Simulation summary

HSE06 on r²SCAN geometries gives a Ga atom (bonded to 5 O at 1.91 to 2.00 Å) in amorphous In-Ga-O with In:Ga = 1:5 (defect-free, melt-quenched sample 6) (remark: such values missed their lab check; a learned potential made the glass) a quadrupole interaction constant C_Q of the ⁷¹Ga nucleus of 15.1 MHz.
r2SCAN meta-GGA gives a Ga atom (bonded to 4 O; 3.54 Å from the defect) at interstitial H (charge -1; as H on metal; nearest metals Zn at 1.7 Å, Zn at 1.7 Å, Ga at 2.6 Å, Ga at 3.0 Å and Zn at 3.4 Å) in amorphous Ga-Zn-O with Ga:Zn = 1:1 (remark: such values missed their lab check; a learned potential made the glass; the structure isn't a minimum in HSE06; usually not the lowest form at this charge) a quadrupole interaction constant C_Q of the ⁷¹Ga nucleus of 16.5 MHz and an asymmetry parameter of the nuclear quadrupole interaction of 0.62.